At the ωB97X-D3(BJ) level, the gas-phase reaction CH3CH2SH + Si(OCH3)(OSiH3)3 → CH3OH + Si(OSiH3)3(SCH2CH3) (second reactant: a molecular model of a methoxy group; surface modeled: silica) shows an entropy of reaction at 298 K and 1 bar of -31.7 J/(mol K) and a ΔZPE of reaction of 5.9 kJ mol⁻¹.

At the r²SCAN+rVV10 on rescaled rev-vdW-DF2 geometries level, substitutional P at the Nb site 3.3 Å below the Si-terminated NbSi2(10-12) surface (P relaxes off the site) (remark: the same calculation in rev-vdW-DF2 missed its lab check on pure metals; metastable, as a structure with a displaced host atom lies lower; reference state: metastable, as a structure with a displaced host atom lies lower) shows an energy of the impurity at this site relative to the same kind of site 4.1 Å deep (negative means more stable here) of -0.59 eV.